Simulation summary

With r²SCAN, we obtain for the Ti_Ru-O_i pair in hexagonal ruthenium (Ru) in P6₃/mmc, #194 (96-site supercell, pair distance 1.86 Å, no shared host neighbors, O coordinated to 3 Ru) a change in relaxation volume upon pair formation of -0.9 Å3, a largest shift in position of any host atom of 0.34 angstrom, a Bader charge on Ti of 1.50 e, a shortest Ti-Ru interatomic distance of 2.55 angstrom, a displacement of Ti from the ideal lattice site of 0.22 angstrom and a Bader charge on O of -1.04 e.